Computed values

According to r2SCAN+rVV10//rev-vdW-DF2, SiHBr3 adsorbed on Si-terminated C49-TiSi2(021) (axes a < c < b) (remark: the same calculation in rev-vdW-DF2 missed its lab check) has an adsorption energy (negative if bound) of -0.43 eV and a formation energy (against HBr(g), SiH4(g) and H2(g)) of -2.83 eV.
According to optB88-vdW//rev-vdW-DF2, SiH3OCH(CH2N(CH3)2)(CH3) on the Ni-terminated δ-Ni2Si(100) surface (b < a < c) (remark: the same calculation in rev-vdW-DF2 missed its lab check; some starts fell apart, so it may be short-lived) has an adsorption energy (negative if bound) of -3.03 eV and a formation energy (against CH4(g), NH3(g), H2O(g), SiH4(g) and H2(g)) of 0.70 eV.
At the r2SCAN+rVV10//rev-vdW-DF2 level, CO2 adsorbed on the Mo (110) facet (remark: the same calculation in rev-vdW-DF2 missed its lab check) shows an adsorption energy (negative if bound) of -1.77 eV and a formation energy (against H2O(g), CH4(g) and H2(g)) of 0.55 eV.
At the r2SCAN+rVV10 level, AlMe2Cl adsorbed on chlorinated α-Al2O3(0001), with 5.1 terminal Cl and 5.1 bridging OH per nm² (molecularly adsorbed at 0.73 per nm²) (remark: not checked against measurements; counts from the monomer, though the vapour can be largely dimers) shows an adsorption energy (negative if bound) of -0.80 eV.
At the RPBE//rev-vdW-DF2 level, cyclo[C(CH2CH3)CH2CH2CH2CH] adsorbed on Ru(10-11) (remark: the same calculation in rev-vdW-DF2 missed its lab check) shows an adsorption energy (negative if bound) of 0.07 eV and a formation energy (against CH4(g) and H2(g)) of 6.86 eV.
At the optB88-vdW//rev-vdW-DF2 level, HCl on the Si-terminated tetragonal MoSi2(112) surface at an initial O coverage of 14.5 atoms/nm² (1.24 nm² surface supercell) (remark: the same calculation in rev-vdW-DF2 missed its lab check on clean surfaces; the surface itself rearranges; the layer has a lower arrangement that the search missed; may include a further rebuilding of the surface) shows an adsorption energy (negative if bound) of -0.35 eV and a change in adsorption energy from the clean surface (positive if weaker) of -0.04 eV.
According to rev-vdW-DF2//r2SCAN+rVV10, O(ads) on bare NiO(100), atomic adsorption (coverage of 0.73 nm⁻²) (remark: not checked against measurements; no Hubbard U) has an adsorption energy (negative if bound) of -3.10 eV and an adsorption energy (against half a free O2 molecule) of -0.02 eV.
At the RPBE-D3//r2SCAN+rVV10 level, SiCl4 on non-hydrogen-terminated diamond(100)(2×1) with symmetric dimer rows (molecularly adsorbed at 0.99 per nm²) (remark: the same calculation in r2SCAN+rVV10 missed its lab check; at best metastable, as a reacted form is lower in r2SCAN+rVV10) shows an adsorption energy (negative if bound) of -0.29 eV.